DFT results

* Cu4Si2SeSTe4 [Cm]: r²SCAN mean Si-site bond distance (CN = 4) 2.460 angstrom
* BeCd3Se2Te2 [Pmm2, #25]: SG4 imaginary part of the refractive index at 193 nm 2.160
* Cs2I6LiV [P-3m1, #164], uniaxial strain ε = +2% along [0001]: HSE06 maximum site-projected spin moment 1.992 μB
* AsNbPTa [Cm, #8]: HSE06 calculated band gap 0.00 eV
* Sc2Ni2O7 [Fd-3m]: PET-OMAD-S (machine-learned potential) longitudinal sound velocity vl (polycrystalline) 8.693 km s⁻¹, aggregate shear-wave velocity VS 4.908 km s⁻¹, ΘD (elastic) 767.1 K
* BaNaSbZn [F-43m, #216]: r²SCAN compression modulus 26 GPa
* 4H-GeC [P63mc], -4.5% uniaxial strain along [0001], other dimensions held: PBEsol conduction-band effective mass 0.34 m₀
* Mg2S5Se2Sn5 [R3m, #160]: PET-OMAD-S (machine-learned potential) min. optical phonon freq. at Γ (imag. as negative) 34.15 cm⁻¹
* InCuO [R-3m]: MACE-MPA-0 (machine-learned potential) (remark: doubtful: it relaxed to a cell whose proportions differ from the given one's by over 8%) compression modulus 55 GPa
* Ga2Al5P7 [R3m], +2% uniaxial strain along [11-20], other dimensions held: HSE06 mean nearest-neighbor separation 2.375 angstrom, shortest P nearest-neighbour distance 2.373 angstrom, maximum distance from P to its first-shell neighbors 2.392 angstrom
* Ag6AlSn3 [Cm, #8], lattice parameters set to Ag6AlGa3 values: LDA calculated band gap 0.00 eV
* AgScTe2 [I-42d, #122]: SCAN (remark: doubtful: it includes the strain energy of another functional's geometry) ΔHf -0.74 eV/atom
* Pt8S7Se [P1, #1], uniaxial strain ε = +0.8% along [010]: PBEsol energy relative to the unstrained structure 0.406 meV per atom, longitudinal stress in uniaxial tension (+) or compression (−) 0.983 GPa
* AuGaSe2 [Ibam]: rev-vdW-DF2 ΔHf -0.18 eV/atom
* GaLiPtTi [P4_2/mmc, #131]: PBEsol mean density of states in a window of roughly ±0.4 eV centred on EF 0.517 states/eV per atom, energy relative to the F-43m ordering 194.3 meV per atom
* C2H4N2S2 [P2_1/c, #14]: HSE06+D3 conduction-band effective mass 1.21 m₀
* Al4AsGaSb4 [Imm2, #44]: PBEsol volume 27.9 Å3/atom
* F6HgMgRb2 [Fm-3m, #225]: HSE06 calculated band gap 5.07 eV
* Na2ScTe4Y [P2/m, #10]: HSE06 volume 30.3 Å3/atom
* Hf3Ta5 [P4/mmm, #123]: PBEsol mean density of states in a window of roughly ±0.2 eV centred on EF 1.453 states/eV per atom
* BiISr2 [R-3m, #166], P2/m configuration, 50% heteroatomic pairs: SevenNet-0 (machine-learned potential) energy relative to the R-3m ordering 0.000 meV per atom
* As2BaMn [I4/mmm, #139], under an applied pressure of 1.5 GPa: r2SCANh net magnetization 0.00 μB per atom
* C2Hf3Te2Zr [P3m1, #156]: rSCAN mean density of states in a window of roughly ±0.2 eV centred on EF 0.214 states/eV per atom
* C14H10Ga2Cl4O4 [P-1, #2]: vdW-DF3-opt2 (remark: doubtful) conduction-band effective mass 4.88 m₀